Calculated properties

diamond cubic Si, pair made of an interstitial C atom and an interstitial N atom, charge 0, spin 1/2, about Cs symmetry, nucleus: Si with 1 N at 1.74 Å, 1 C at 1.84 Å and 3 Si at 2.32 to 2.50 Å, 1.84 Å from the atom with the most spin, mean of 2 alike | DD-PBE0 on HSE06 geometries | net spin on the atom (in its Voronoi cell): 0.017 electrons